| Compound | System | Theory | Remark | Result |
|---|---|---|---|---|
| indium zinc oxide (amorphous, 2 In per 1 Zn) | In atom (bonded to 6 O; 2.93 Å from the defect) at an O vacancy holding two H (charge +2; as one H on metal and a hydroxyl; the missing O was bonded to 1 In and 2 Zn; nearest metals Zn at 1.7 Å, In at 2.1 Å, Zn at 2.5 Å, In at 3.4 Å and In at 3.5 Å) | DFT-r2SCAN | such values missed their lab check, which had only other elements; a learned potential made the glass | ¹¹⁵In NQCC (C_Q) -213 MHz; quadrupolar asymmetry 0.19 |
| indium zinc oxide (amorphous, 5 In per 1 Zn) | In atom (bonded to 6 O; 3.71 Å from the defect) at an O vacancy with one H 2.8 Å away (charge -1; as H on metal; the missing O was bonded to 2 In and 1 Zn; the metals nearest to the vacant site are In at 1.8 Å, Zn at 1.9 Å, In at 2.5 Å, Zn at 2.7 Å and In at 3.6 Å) | HSE06 on r2SCAN geometries | such values missed their lab check, which had only other elements; a learned potential made the glass; it may ionize in a larger cell; metals trap two of the electrons, and in HSE06 such forms are almost never as stable as charge +1 | ¹¹⁵In NQCC (C_Q) -239 MHz |